Computed values

Formula & Symmetry & System & Method & Remark & Result \\
\hline
PtAu3 & I4/mmm & (100) surface, 8.2 Å film & PET-OMAD-S (machine-learned potential) & - & surface energy γ 1.43 J/m² \\
SrMgZnCuSi₂ & C2/m, #12 & - & PBEsol & - & average volume per atom 18.6 A^3/atom \\
Cd₇HgSe₇Te & P3m1, #156 & Au-on-Cd substitution (site 1 of 7), 1 out of 21 & PBEsol & doubtful & net spin magnetic moment per cell 0.216 μB; largest on-site spin moment 0.036 μB \\
LaY2In6 & P6/mmm & neutral Y vacancy, 27-atom cell, from the pure elements & r2SCAN & - & formation energy 2.34 eV \\
ScSbSe₂Te & - & nanosheet & MVS & doubtful & E_vac − E_VBM 5.14 eV \\
NiCuTe & - & (001) slab, thickness t ≈ 12 Å (ordered-cell indices), Fe substitution at the outermost Cu sites & MS-PBEl & - & magnetic moment per atom 0.57 Bohr magnetons per atom \\
Mn₃FeB₄ & Pm, #6 & Cu-on-Fe substitution, 1 out of 4 & PBEsol & - & mean density of states in a window of roughly ±0.4 eV centred on E_F 0.552 states/eV per atom; DOS spin polarization near E_F -8.36 %; net spin magnetic moment per cell 24.26 μB; largest on-site spin moment 1.799 μB \\
Al₂NP & R3m, #160 & (11-20) surface plane, t_film = 3.5 Å & HSE06 & - & E_vac − E_VBM 6.46 eV \\
paraelectric BaAl₂O₄ & - & P-on-O substitution (5-fold site), 1 out of 24 & r2SCAN & - & substitutional energy 7.15 eV \\
Ba₃SnN & P6₃/mmc, #194 & (11-20) surface plane, t_film = 11.3 Å & vdW-DF3-opt2 & - & workfunction 2.62 eV \\
ZrNb₄VIr₂ & P-4m2, #115 & - & MS1 & - & mean density of states in a window of roughly ±0.4 eV centred on E_F 0.715 states/eV per atom \\
WAlO₄ & Cmmm, #65 & Lu-on-W substitution, 1 out of 4 & r2SCAN & doubtful: the average over energy may be far from the value at the Fermi level itself, and can even change the other way & mean density of states in a window of roughly ±0.4 eV centred on E_F 0.124 states/eV per atom \\